{"compound": "gallium(III) arsenide (GaAs)", "system": "O-S pair (O(As)–S(As)), charge +1, spin 1/2, about Cs symmetry, nucleus: As with 4 Ga at 2.45 to 2.46 Å, 6.23 Å from the atom with the most spin, mean of 2 alike", "method": "r2SCAN on HSE06 geometries", "remark": "this charge is never the stable one; the isotropic part lacks core polarization; in a test radical the isotropic part was over 25% off the all-electron value", "isotropic hyperfine coupling to arsenic-75 [MHz]": 40.9, "⁷⁵As anisotropic hyperfine constant b (A∥ = a + 2b) [MHz]": 6.56}